| Compound | System | Functional | Remark | Isotropic hyperfine interaction with the ²⁹Si nucleus [MHz] | Axial component b of the ²⁹Si hyperfine tensor (A∥ = a + 2b) [MHz] |
|---|---|---|---|---|---|
| Si | Mn at a substitutional site (Mn_Si), charge 0, spin 3/2, about C3v symmetry, nucleus: Si with 4 Si at 2.36 to 2.37 Å, 5.94 Å from the atom with the most spin, mean of 6 alike | PBEsol on HSE06 geometries | may be spin-contaminated; the isotropic part lacks core polarization | 1.40 | 0.55 |